Simulation summary

r2SCAN+rVV10 predicts that Mo(CO)6 on TiN(111) covered by a full layer of O at the positions the next N atoms would take (non-dissociative adsorption, θ = 1.08 nm⁻²) (remark: an idealized termination) has a surface distortion energy of 0.00 eV, an adsorbate deformation energy of 0.01 eV, an E_int between the deformed adsorbate and surface of -0.47 eV and a nonlocal vdW term of the adsorption energy of -0.40 eV.
r2SCAN-D4//ωB97X-D3(BJ) gives dissociative electron attachment to gas-phase CBrI2 yielding CI2⁻ + Br (remark: not checked against measurements) a thermochemical threshold E_th(0 K) of 0.21 eV.
harmonic transition-state theory on r2SCAN+rVV10//rev-vdW-DF2 gives Mo(CH2CHCH2)2* dissociation into Mo(CH2CHCH2)* and CH2CHCH2* on Mo(110) (remark: the same calculation in rev-vdW-DF2 missed its lab check on barriers) a log10 of the forward rate constant in s⁻¹ at 200 °C of 1.1, a log10 of the forward rate constant in s⁻¹ at 300 °C of 3.3, a log10 of the forward rate constant in s⁻¹ at 400 °C of 4.8 and a log₁₀(k_−1/s⁻¹), reverse step, per site with θ = 1 for each reacting adsorbate, T = 300 °C of 6.4.
GGA-PBEsol predicts that lanthanum-doped wurtzite Ga0.75Sc0.25N (8.33% of cation sites) (zero pressure, single Ga32Sc12La4N48 SQS realization, uniform (no nucleation or domain walls) switching through the layered hexagonal structure) (remark: not checked against measurements) has a polarization switching barrier of 230.2 meV per formula unit, a total energy change on polarization reversal with the dopant configuration frozen of 10.7 meV per formula unit and a switched charge density along c divided by two (P_s) of 112.9 μC cm⁻².
HSE06 ΔSCF on r2SCAN+rVV10 geometries predicts that β-Si3N4(0001) with 6.0 Cl and 6.0 NH per nm² (remark: its lab check passed, but had no case like this) has an E_B(Si 2p3/2) (interior site ~5 Å deep, E_vac = 0, calibrated to one experimental line) of 106.94 eV and an E_B(N 1s) (interior site ~5 Å deep, E_vac = 0, calibrated to one experimental line) of 402.72 eV.
ωB97M-V/SMD//B3LYP-D4 predicts that the aqueous cleavage of the Si-Sb bond of SiH2(OH)-SbH2 (a cluster model of antimony-doped silicon) by OH⁻ (3 additional explicit water molecules, 1 M etchant, associative mechanism) (remark: this method missed its lab check) has a Gibbs free energy of activation ΔG‡ at 25 °C for the greatest climb from the reactants or any previously reached minimum of 52.1 kJ/mol, a log10 of the reaction rate per bond in 1/s from the Eyring equation at 25 °C with 1 M etchant of 3.7 and a log_10 of the second-order transition-state theory rate constant per bond in M⁻¹ s⁻¹ (25 °C, dilute limit) of 5.7.
DD-r2SCAN predicts that substitutional platinum in diamond cubic silicon (Fd-3m, No. 227) (net magnetization 0 μB (q = +2), 1 μB (q = +1)) (remark: such values missed their lab check) has a Franck–Condon shift d_FC in charge state +2, from the geometry of charge state +1 of 0.11 eV, a Huang–Rhys factor S for relaxation in charge state +2 from the geometry of charge state +1 of 7.2, an effective harmonic phonon energy of the q = +2 potential energy curve in the +2/+1 configuration coordinate diagram of 16 meV, a Franck–Condon shift d_FC in charge state +1, from the geometry of charge state +2 of 0.12 eV, a Huang–Rhys factor S for relaxation in charge state +1 from the geometry of charge state +2 of 7.8 and an effective harmonic phonon energy of the q = +1 potential energy curve in the +2/+1 configuration coordinate diagram of 16 meV.
LAK on r2SCAN geometries predicts that an O atom (neighbours In at 2.18 Å (which has 5 O), In at 2.20 Å (6 O), In at 2.28 Å (4 O), In at 2.30 Å (6 O); 5.05 Å from the defect) at an O vacancy (charge +1; the missing O was bonded to 2 In and 2 Zn; nearest metals In at 2.0 Å, Zn at 2.2 Å, Zn at 2.6 Å, In at 3.2 Å and In at 3.5 Å) in amorphous indium gallium zinc oxide with an atomic ratio of In:Ga:Zn = 4:2:3 (remark: not checked against measurements; a learned potential made the glass; it may ionize in a larger cell; this form is never the stable one in HSE06) has an oxygen-17 isotropic hyperfine coupling (HFC) of -90.0 MHz, an oxygen-17 principal hyperfine parameter A of smallest magnitude of -82.0 MHz, a ¹⁷O hyperfine coupling A_yy (intermediate-magnitude principal value) of -82.0 MHz and a ¹⁷O hyperfine tensor eigenvalue of greatest magnitude of -106 MHz.